First-principles data

compound  space group  case  theory  remark  E_surf [J/m2]
Si3CSn2  Cm, #8  (010) surface plane, 7.7 Å film  optB88-vdW  doubtful: it includes the strain energy of another functional's geometry  1.14
K2Pd3Se4  Fmmm, #69  (110) surface plane, 8.2 Å film  HISS  doubtful: it includes the strain energy of another functional's geometry  0.88
TiTaW2  Imm2, #44  (010) surface plane, 6.8 Å film  WC  doubtful: it includes the strain energy of another functional's geometry  2.92
Mn3Cu4Ge2  P-62m  (10-10) surface, 6.0 Å film  HISS  doubtful: it includes the strain energy of another functional's geometry  0.98
TiWN  I4_1md, #109  (110) surface plane, 8.9 Å film  PET-MAD-S 1.6 (machine-learned potential)  -  3.27
BaAgSi  P2_13, #198  (001) surface plane, 13.6 Å film  r2SCAN meta-GGA  -  0.80
tin sesquiselenide  R-3c, #167  (0001) surface plane, 13.0 Å film  PET-MAD-S 1.6 (machine-learned potential)  -  0.04
YZnSn2  P4/nmm, #129  (100) surface plane, 8.6 Å film  r2SCAN meta-GGA  -  0.89
Sc7Rh2Se2  Imm2, #44  (010) surface plane, 14.0 Å film  vdW-DF3-opt2  doubtful: it includes the strain energy of another functional's geometry  1.91
Ta4Rh5In  P4/mmm, #123  (110) surface plane, 8.1 Å film  HSE06 hybrid DFT  doubtful: it includes the strain energy of another functional's geometry  2.47
Mg4YAg  Pmma, #51  (001) surface plane, 22.9 Å film  HSE06 hybrid DFT  doubtful: it includes the strain energy of another functional's geometry  0.99
BaAg2Bi2  P4/nmm, #129  (100) surface plane, 9.9 Å film  optB88-vdW  doubtful: it includes the strain energy of another functional's geometry  0.59
CaPtGe  P2_1/c, #14  (001) surface plane, 3.5 Å film  HISS  doubtful: it includes the strain energy of another functional's geometry  1.27
Pt5Ge2  C2/c, #15  (110) surface plane, 9.9 Å film  GGA-PBEsol  -  1.85
HfCoAl2  Cmcm, #63  (001) surface plane, 13.2 Å film  DFT-LDA  doubtful: it includes the strain energy of another functional's geometry  2.29
LaPtGe2  Cmcm  (001) surface, 8.8 Å film  GGA-PBEsol  -  1.10